Calculated properties

Crystal, Space group, Method, Electronic permittivity, Refractive index, Birefringence, Reflectance below the gap, Electronic polarisability [Å³ per formula unit]
CaMg2S3, "P-3m1, no. 164", HSE06, 4.84, 2.20, 0.006, 0.140, 15.6